According to r2SCAN+rVV10, Zn$_{5}$TeSe$_{4}$ (11$\bar{2}$1) (#156) has a surface energy of 0.51 J/m2.
According to r2SCAN, the (102) surface plane of sodium zinc indium telluride NaZn$_{2}$InTe$_{4}$ (#82) has a surface energy of 0.25 J/m2.
According to HSE06, orthorhombic LiGaSe$_{2}$ has a formation energy of -1.04 eV/atom.
According to MPB, on r2SCAN with the gap of HSE06, Au$_{8}$GeS$_{6}$ (#33) has a least pitch of two waveguides at 1550 nm of 1181 nm.
At the r2SCAN level, Ti$_{6}$ON$_{5}$ (#12) shows a phonon-limited resistivity at 300 K along the best direction in r2SCAN of 31.54 μΩ cm, a ratio of the highest to the lowest resistivity by direction in r2SCAN of 1.71, a phonon-limited resistivity at 77 K by Ziman's formula in r2SCAN of 2.52 μΩ cm, a rise of the phonon-limited resistivity with temperature at 300 K in r2SCAN of 0.439 % per K, a Drude lifetime of the electrons at 300 K in r2SCAN of 5.4 fs and a plasma energy in r2SCAN of 4.92 eV.
At the r2SCAN level, the Mg-Ag-Cd compound MgAg$_{2}$Cd (#225) shows a calculated band gap of 0.00 eV.
According to r2SCAN+rVV10, AgBF$_{4}$ (#62) has a shear modulus of 14 GPa and a Young's modulus of 39 GPa.
According to r2SCANh, of the electrons alone, at long wavelengths, zeta-Nb$_{2}$O$_{5}$ has a birefringence of 0.262 and a refractive index of 2.299. In experiments on it, the refractive index is 2.64 (B, at 632.8 nm).
At the r2SCAN+rVV10 level, the (001) surface of AlI3Cl4 (Pmn21) shows a surface energy of 0.08 J/m2.
According to PBEsol, the scandium zirconium nitride ScZr$_{6}$N$_{8}$ (#225) (compare: mixture) has a band gap in PBEsol of 0.00 eV.
According to r2SCAN, Y2AsBr2 (P-3m1) has a density of 4.71 g/cm³, an energy above competing phases of -68 meV/atom, a cohesive energy of 4.73 eV/atom and a states at Fermi level of 0.26 per eV per atom.
At the HSE06 level, SnSbTe$_{3}$ (#11) shows a calculated band gap of 0.00 eV.
At the HSE06 level, the silver zinc indium selenide AgZnInSe$_{3}$ (#8) shows a calculated band gap of 0.91 eV.
According to r2SCAN, Ge3Si (P-4m2) has a bulk modulus of 78 GPa.
According to r2SCAN+rVV10, the hafnium tungsten oxide HfW$_{2}$O$_{8}$ (#15) has a shear modulus of 54 GPa and a Young's modulus of 142 GPa.
According to DD-RSH-CAM with spin-orbit coupling, MgHgSi$_{2}$P$_{4}$ (#82) has a calculated band gap of 2.22 eV.
At the r2SCAN level, the (111) surface plane of Zr-Au-In compound ZrAuIn (#216) (remark: may be polar) shows a surface energy of 1.47 J/m2.
According to r2SCAN with independent particles and HSEsol's gap, CuCd2GaTe4 (I-42m) (gap: own, wavelength: 589, thickness: 500) has a spread of the onset of absorption between polarisations of 0.01 eV, an absorption coefficient at 589 nm of 6.92 per μm, a limiting solar efficiency of a film 500 nm thick of 31.7 % and an electronic permittivity by independent particles of 8.57.
At the r2SCAN, for the best-conducting or the mean polarisation level, CaIrO3 (Pnma) shows an energy of the lowest plasmon for the best-conducting or the mean polarisation of 1.33 eV.
According to r2SCAN, the praseodymium terbium oxide Pr$_{3}$TbO$_{6}$ (#148) has a formation energy of -3.63 eV/atom.
At the r2SCAN level, the Li-Mg-Ga compound LiMg$_{3}$Ga$_{3}$ (#63) (wavelength: 633, thickness: 10) shows a least plasma energy over polarisations of 4.87 eV, a ratio of the second-greatest to the greatest of the three principal plasma energies of 0.72, a reflectance at 633 nm of 63 %, a plasmonic quality −ε1/ε2 at 633 nm of 0.45, a lightness L* of 84 and a redness a* of 1.
According to AMSET (r2SCAN's bands fitted to HSE06's, with spin-orbit coupling), SiSe (Cmc21) (temperature: 600, bands: hse06, carriers: holes, doping: 19) has a mobility of holes at 600 K by AMSET of 18 cm²/(V s), a mobility of holes at 600 K by AMSET along the second-best axis of 8 cm²/(V s), a share of polar phonons in the pure crystal's scattering of holes at 600 K of 94 %, a rate at which polar phonons scatter holes in the pure crystal at 600 K of 140.4 per ps, a mobility with 10¹⁹ holes per cm³ at 600 K by AMSET of 28 cm²/(V s) and a conductivity with 10¹⁹ holes per cm³ at 600 K by AMSET of 45 S/cm.
At the r2SCAN+rVV10 level, Ba4In2O6(O2) (P4/mmm) shows a density of 6.20 g/cm³, an energy above competing phases of 38 meV/atom and a cohesive energy of 5.02 eV/atom.
At the anisotropic Eliashberg theory in PBEsol level, silver subfluoride (Ag$_{2}$F) (#164) shows a superconducting temperature by anisotropic Eliashberg theory of 0.0 K. Experiment gives Ag2F (P-3m1) a superconducting temperature of 0.066 K (hexagonal).